First-principles data

HSE06+D3 run on GaBN2 in P-6m2, under an applied pressure of 3 GPa finished: relative change in volume ΔV/V_0 = -10.57 %
PBEsol run on Fe4Pt4Ni in I4/mmm, at 8 GPa finished: relative change in volume ΔV/V_0 = -3.232 %
HSE06 run on NiAg2Mn2O6 in R3, at 2 GPa finished: relative change in volume ΔV/V_0 = -1.547 %
r2SCAN run on Ga2AlB2N5 in R3m, under an applied pressure of 3 GPa finished: relative change in volume ΔV/V_0 = -1.234 %
HSE06+D3 run on beta-KrF2, under an applied pressure of 8 GPa finished: relative change in volume ΔV/V_0 = -24.67 %
r2SCAN run on Cu2NiSn in R3m, under an applied pressure of 2.5 GPa finished: relative change in volume ΔV/V_0 = -1.640 %
HSE06 run on Rb2O8IBr in I-4m2, under an applied pressure of 2.5 GPa finished: relative change in volume ΔV/V_0 = -10.11 %
r2SCAN run on ZnWN2 in P63mc, under an applied pressure of 10 GPa finished: relative change in volume ΔV/V_0 = -3.370 %